Within B3LYP-D4/C-PCM, the first intermediate in the aqueous cleavage of the Sn-O bond of Sn(OH)3-OSn(OH)2CH3 (a cluster model of a tin-oxo resist) by HF (3 further explicit waters, etchant at 1 mol/L, a path on which the metal first binds the new group; at this point: with the bond whole and a new group other than water on the metal) is found to have a distance between the central Sn and the leaving O of 2.031 Å, a length of the new Sn-F bond of 2.028 Å and a ∠(new ligand–central atom–leaving group) of 91 deg.
Within B3LYP-D4/C-PCM, Sn(OH)2F-OSn(OH)3(aq) (starting structure, before any attack on the bond at the dash) is found to have a distance between the central Sn and the leaving O of 1.966 Å.
Within ωB97X-D3(BJ), gaseous SnOBr2⁻ (doublet, anion of: dibromooxotin) is found to have a r(Sn-O) of 1.887 Å, a Sn–Br distance (center to ligand) of 2.591 Å, a Br–Sn–Br angle of 98 deg and a θ(Br–Sn–O) of 111 deg.
gaseous Sn(OtBu)⁻ (triplet, anion of: (tert-butoxo)tin) was studied in ωB97X-D3(BJ), where its r(Sn-O) equals 2.092 Å.
Within B3LYP-D4/C-PCM, the second transition state in the aqueous cleavage of the Sn-O bond of Sn(OH)3-OSi(OH)3 (a cluster model of a silicate of Sn) by HF with H3O⁺ (3 further explicit waters, etchant at 1 mol/L, its parts already together, a path on which the metal first binds the new group; at this point: 2 H transfers) is found to have a distance between the central Sn and the leaving O of 2.129 Å and an imaginary-mode frequency νi (magnitude) of 622 cm⁻¹.
Within B3LYP-D4/C-PCM, TS1 (aqueous Sn–O cleavage by HF2⁻, Sn(OH)3-OSn(OH)3 cluster model of SnO2) (no further explicit waters, etchant at 1 mol/L, a path on which the metal first binds the new group; at this point: Sn-F forms and H transfer) is found to have a distance between the central Sn and the leaving O of 1.979 Å, an imaginary-mode frequency νi (magnitude) of 73 cm⁻¹, a bond-forming Sn–F distance of 3.014 Å and a forming bond–leaving group bond angle of 80 deg.
gaseous Sn(O2CH)⁺ (singlet, cation of: (formato)tin) was studied in ωB97X-D3(BJ), where its Sn–O distance (center to ligand) equals 2.147 Å and its O–Sn–O angle equals 61 deg.
Within ωB97X-D3(BJ), gaseous SnOCl2⁺ (doublet, cation of: dichlorooxotin) is found to have a r(Sn-O) of 1.931 Å, a Sn–Cl distance (center to ligand) of 2.211 Å, a Cl–Sn–Cl angle of 125 deg and a θ(Cl–Sn–O) of 118 deg.
the Sn-O scission intermediate (SnO2 model cluster: Sn(OH)3-OSn(OH)3, etchant: F⁻, solvent: water) (2 further explicit waters, etchant at 1 mol/L, a path on which the metal first binds the new group; at this point: with the bond whole and a new group other than water on the metal) was studied in B3LYP-D4/C-PCM, where its distance between the central Sn and the leaving O equals 2.141 Å, its length of the new Sn-F bond equals 2.030 Å and its ∠(new ligand–central atom–leaving group) equals 168 deg.
Within B3LYP-D4/C-PCM, the first activated complex formed as HCl splits the tin–oxygen bond of Sn(OH)3-OSn(OH)3 (a cluster mimicking SnO2) in aqueous solution (3 further explicit waters, etchant at 1 mol/L, its parts already together, a path on which the metal first binds the new group; at this point: Sn-Cl forms and H transfer) is found to have a distance between the central Sn and the leaving O of 2.150 Å, an imaginary-mode frequency νi (magnitude) of 74 cm⁻¹, a bond-forming Sn–Cl distance of 3.304 Å and a forming bond–leaving group bond angle of 70 deg.
gaseous Sn(O)Me⁻ (singlet, anion of: methyloxotin) was studied in ωB97X-D3(BJ), where its r(Sn-O) equals 1.876 Å, its r(Sn-C) equals 2.251 Å and its θ(C–Sn–O) equals 101 deg.
the first transition state in the aqueous cleavage of the Sn-O bond of Sn(OH)3-OIn(OH)2(H2O) (a cluster model of an oxide of In, Ga, Zn or Sn, such as IGZO or ITO) by F⁻ (3 further explicit waters, etchant at 1 mol/L, a path on which the metal first binds the new group; at this point: Sn-F forms) was studied in B3LYP-D4/C-PCM, where its distance between the central Sn and the leaving O equals 2.146 Å, its imaginary-mode frequency νi (magnitude) equals 112 cm⁻¹, its bond-forming Sn–F distance equals 2.822 Å and its forming bond–leaving group bond angle equals 62 deg.
Within B3LYP-D4/C-PCM, the first intermediate in the cleavage of the Sn–O bond of the SnO2 cluster model Sn(OH)3-OSn(OH)3 by H3PO4 in aqueous solution (3 further explicit waters, etchant at 1 mol/L, a path on which the metal first binds the new group; at this point: with the bond whole and a new group other than water on the metal) is found to have a distance between the central Sn and the leaving O of 2.174 Å.
Within B3LYP-D4/C-PCM, the first activated complex formed as HF splits the tin–oxygen bond of Sn(OH)3-OSn(OH)3 (a cluster mimicking SnO2) in aqueous solution (2 further explicit waters, etchant at 1 mol/L, a path on which the metal first binds the new group; at this point: Sn-F forms and H transfer) is found to have a distance between the central Sn and the leaving O of 2.082 Å, an imaginary-mode frequency νi (magnitude) of 62 cm⁻¹, a bond-forming Sn–F distance of 2.830 Å and a forming bond–leaving group bond angle of 74 deg.
gaseous Sn(OH)3⁺ (singlet, cation of: trihydroxotin) was studied in ωB97X-D3(BJ), where its Sn–O distance (center to ligand) equals 1.886 Å and its O–Sn–O angle equals 120 deg.
Within ωB97X-D3(BJ), gaseous Sn(O2CH) (name: (formato)tin) is found to have a Sn–O distance (center to ligand) of 2.252 Å and an O–Sn–O angle of 58 deg.
the second transition state for cleavage of the Sn–O bond in the SnO2 cluster model Sn(OH)3-OSn(OH)3 by HF2⁻ in water (no further explicit waters, etchant at 1 mol/L, a path on which the metal first binds the new group; at this point: Sn-O breaks and H transfer) was studied in B3LYP-D4/C-PCM, where its distance between the central Sn and the leaving O equals 3.157 Å and its imaginary-mode frequency νi (magnitude) equals 79 cm⁻¹.
Sn(OH)3-OSn(OH)3(aq) (starting structure, before any attack on the bond at the dash) was studied in B3LYP-D4/C-PCM, where its distance between the central Sn and the leaving O equals 1.967 Å.
the second intermediate in the aqueous cleavage of the Sn-O bond of Sn(OH)3-OSi(OH)3 (a cluster model of a silicate of Sn) by HCl (3 further explicit waters, etchant at 1 mol/L, its parts already together, a path on which the metal first binds the new group; at this point: with the bond whole and a new group other than water on the metal) was studied in B3LYP-D4/C-PCM, where its distance between the central Sn and the leaving O equals 2.287 Å, its length of the new Sn-Cl bond equals 2.420 Å and its ∠(new ligand–central atom–leaving group) equals 173 deg.
Within B3LYP-D4/C-PCM, the first transition state in the aqueous cleavage of the Sn-O bond of Sn(OH)3-OSi(OH)3 (a cluster model of a silicate of Sn) by HCl (3 further explicit waters, etchant at 1 mol/L, its parts already together, a path on which the metal first binds the new group; at this point: Sn-Cl forms) is found to have a distance between the central Sn and the leaving O of 1.962 Å, an imaginary-mode frequency νi (magnitude) of 69 cm⁻¹, a bond-forming Sn–Cl distance of 3.406 Å and a forming bond–leaving group bond angle of 80 deg.